{"formula": "S3 Tl1 Y1 Zn1", "sg": "Cmcm", "xc": "r2SCAN", "average volume per atom [Å³ per atom]": 24.8}
{"formula": "C1 O4 Sr2", "sg": "Pnma", "case": "(111)-oriented surface", "xc": "r2SCAN+rVV10", "remark": "about 0.4 eV less on a face of like energy", "ionisation potential from a semi-local functional [eV]": 5.35, "semilocal electron affinity χ = E_vac − E_C [eV]": -0.71}